Computed values

DFT (r2SCAN) run on Ca2GaIrO6 [P21/c] finished: mean atomic volume = 11.2 Å³ per atom
DFT (r2SCAN) run on Nb2PtRh3 [Cmmm] finished: resistivity–mean free path product along the worst axis = 14.5 ×10⁻¹⁶ Ω m²
r²SCAN+rVV10 run on C7H7BrO2 [P21] finished: Br 4p orbital occupancy per atom = 5.1, barycentre of the filled part of the Br 4p band referenced to the valence band edge E_v = -1.42 eV
hybrid DFT (HSE06) run on Cu3NbO12Ti3 [R-3] finished: max. abs. magnetic moment per Cu atom (within atomic spheres) = 0.73 μB